| Crystal | Theory | Remark | Valence offset (film less substrate) [eV] | Conduction offset (film less substrate) [eV] |
|---|---|---|---|---|
| Pm-3m BaZrO3(100) on P-43m Cu3TaTe4(100) | r2SCAN+rVV10 with HSE06 band edges | - | -1.05 | 1.99 |
| TlInSe2(100) (I4/mcm)/CuInSe2(101) (I-42d) junction | r2SCAN+rVV10 with HSE06 band edges | - | -0.342 | -0.135 |
| LaOBr(001) (P4/nmm)/Ge(100) (Fd-3m) junction | r2SCAN+rVV10 with HSE06 band edges | - | -2.39 | 1.97 |
| ZnIn2Te4(100) (I-4)/Cs2HgO2(001) (I4/mmm) junction | r2SCAN+rVV10 with HSE06 band edges | - | -0.379 | -2.34 |
| SeO2(100) (P42/mbc)/GdTaO4(001) (P2/c) junction | r2SCAN+rVV10 with HSE06 band edges | 4f levels left out | -0.378 | -0.963 |
| GeO2(100) (P42/mnm)/RuSe2(100) (Pa-3) junction, coincidence cell 2 | r2SCAN+rVV10 with HSE06 band edges | - | -2.59 | -0.0683 |
| CsICl2(01-12) (R-3m)/Ba3Nb2O8(0001) (R-3m) junction | r2SCAN+rVV10 with HSE06 band edges | - | -0.867 | -3.85 |
| P4/nmm WO3(001) on Cm AlGa3N4(010) [wurtzite (11-20)] | r2SCAN+rVV10 with HSE06 band edges | - | -1.66 | -3.73 |